r2SCAN molecular dynamics predicts that a recoiling Se atom in WSe2 (2H, 3-fold W-coordinated PKA, 150 atoms, T = 0 K, r2SCAN+rVV10 lattice constants, PKA direction [0.7 0.3 -1 0.48] at 31° to a bond, impact parameter 0.9 Å on the Se atom 4.6 Å ahead) (remark: not checked against measurements) has a threshold displacement energy (for any lasting damage) of 64.5 eV and a threshold displacement energy (for a Frenkel pair, not necessarily of the struck atom) of 64.5 eV. r2SCAN-D4/SMD//B3LYP-D4 gives the aqueous reaction Si(OH)2(CH3)(OSi(OH)3) + H2O2 → Si(OH)2(CH3)(OOH) + Si(OH)4 (undissociated molecules at 1 mol/L in pure water, no explicit solvent) (remark: checked against only a few measurements) a Gibbs energy of reaction at 25 °C of 22.6 kJ/mol. DFT-r2SCAN gives an O atom (bonded to 1 Ga and 2 Zn at 1.79 to 1.92 Å) in amorphous Ga-Zn oxide (Ga:Zn = 1:1) (defect-free, quenched sample 6) (remark: such values missed their lab check; a learned potential made the glass) a quadrupole coupling C_Q of ¹⁷O of 5.24 MHz and a field-gradient asymmetry η of 0.77. r2SCAN-D4/SMD//B3LYP-D4 predicts that the aqueous cleavage of the Ti-N bond of Ti(OH)3-NHTi(OH)3 (a cluster model of the oxidised surface of a nitride of Ti) by HO2⁻ (keeping its O-O bond) (3 further explicit waters, etchant at 1 mol/L, a path on which the metal first binds the new group) (remark: this method missed its lab check; includes the metal's uptake of water; the metal may hold too few waters; forms with a further bridge, which can be much lower, were left out) has a Gibbs energy of the fourth transition state relative to the separated reactants (Ti-N breaks, 25 °C) of -100.3 kJ/mol and a Gibbs energy of the product complex relative to the separated reactants (25 °C) of -181.4 kJ/mol. LAK on r2SCAN geometries gives InN (P63mc) with O on 6.25% of the N sites (2.0×10²¹ cm⁻³) (periodic array of neutral dopants, at the undoped r2SCAN lattice, no spin-orbit coupling) (remark: not checked against measurements) a dopant scattering potential for electrons (rms matrix element times cell volume, between states 0.55 Å⁻¹ apart and 1.44 eV from the band edge) of 39 eV Å³. HISS predicts that interstitial O near the interface of SiO2 on the polar faces of 4H-SiC (0.4 Å into the amorphous SiO2 from interface 2, the C face, (000-1), of 4H-SiC against SiO2, bonded to 1 C + 1 Si at charge +1, bonded to 3 Si at charge -2, Fermi level at the VBM of 4H-SiC, against O2 molecules) (remark: one site in one model; not checked against measurements) has a formation energy (charge +1) of -0.37 eV, a formation energy (charge 0) of -1.39 eV, a formation energy (charge -1) of 2.74 eV and a formation energy (charge -2) of 5.99 eV. r2SCAN+rVV10 predicts that B_Mo in hexagonal MoTe2 (remark: this charge state isn't settled) has a Bader charge of the B atom (defect charge 0) of -0.04 e and a Bader charge of the B atom (defect charge -1) of -0.04 e. HISS predicts that Mg on Al's site next to a vacancy of O in alpha-Al2O3 (R-3c) (net spin 1 μB at charge 0 and 0 μB at charge -1) (remark: such barriers missed their lab check, and real ones can be far lower) has a classical capture barrier from the configuration-coordinate curves (electron capture at charge 0) of 1.00 eV, a Marcus capture barrier (electron capture at charge 0) of 0.80 eV, a classical capture barrier from the configuration-coordinate curves (hole capture at charge -1) of 2.12 eV and a Marcus capture barrier (hole capture at charge -1) of 2.03 eV. r2SCAN with HSE06 band edges gives Er_Ti in tetragonal perovskite PbTiO3 (under the most favourable growth conditions for the dopant, Δμ_Er = -8.08 eV and Δμ_Ti = -8.05 eV relative to the elemental phases) (remark: the guest's 4f shell is frozen; not checked against measurements) a formation energy with Fermi level at valence band top (charge -1) of 1.94 eV and a formation energy with Fermi level in mid gap of 0.41 eV. harmonic transition-state theory on optB88-vdW//rev-vdW-DF2 predicts that the reaction NH3* → NH2* + H* on Ru(10-15) precovered with 1.2 chd per nm² (1.69 nm² cell, chd: 1,3-cyclohexadiene) (remark: the same calculation in rev-vdW-DF2 missed its lab check on clean surfaces' barriers; any barrier to entering the layer is left out) has a log10 of the reaction probability per collision from the gas (300 °C, if the layer doesn't block it) of -1.7. rev-vdW-DF2 with spin-orbit coupling predicts that 6L WS2 with layer sequence AbA–BcB–AbA–CaC–BcB–CaC (bottom to top) (stacking sequence read from the bottom up, capital letters denote anions) (remark: not checked against measurements) has a share of the valence band maximum on layer 6 from the bottom of 0.00 %, a conduction band minimum relative to the vacuum above (at 0.53 of the way from Γ to K) of -4.404 eV, a share of the conduction band minimum on layer 1 from the bottom of 1 %, a share of the conduction band minimum on layer 2 from the bottom of 3 %, a share of the conduction band minimum on layer 3 from the bottom of 10 % and a share of the conduction band minimum on layer 4 from the bottom of 28 %. harmonic transition-state theory on optB88-vdW//rev-vdW-DF2 gives the reaction (Cp)* → cyclo[CCHCHCHCH]* + H* on Co/Si-terminated CoSi(100) precovered with 15.4 Si per nm² (A = 1.17 nm²) (remark: the same calculation in rev-vdW-DF2 missed its lab check on clean surfaces' barriers; the surface itself rearranges; the layer rearranges into a higher form than its reference, and a lower one may exist) a log10 of the forward rate constant in s⁻¹ (200 °C) of -2.8, a log10 of the forward rate constant in s⁻¹ (300 °C) of 0.2, a log10 of the forward rate constant in s⁻¹ (400 °C) of 2.3 and a log10 of the backward rate constant in s⁻¹ (300 °C, per site at unit coverages) of 1.1.